Formula, Symmetry, System, Functional, Result
tetragonal Na4CuFeF8 (sodium copper iron fluoride), "I4/mcm, tetragonal", -, PBE+U, volume 14.1 Å³/atom
CsGaOSe, Pmm2, -, PBEsol, density of states within about 0.2 eV of the Fermi level 0.223 states/eV per atom; mean Fermi velocity 3.423 10⁵ m/s
orthorhombic AuAg9In2 intermetallic, "Cmmm, orthorhombic", +0.8% uniaxial strain along [100], PBEsol, volume 17.4 Å³/atom
YAl3N4, C2/m, -, PBE, volume 10.4 Å³/atom